Simulation summary

r2SCAN gives ScAl3N4 (space group Amm2) (C2 order) a median photon energy hν for optical transitions of 7.821 eV and an energy relative to the ordered Amm2 structure of 0.067 meV per atom.
PBEsol predicts that ZnVPO$_{6}$ (space group Cm) (remark: without LO-TO splitting) has an ω$_{max}$(Γ) of 1143 1/cm.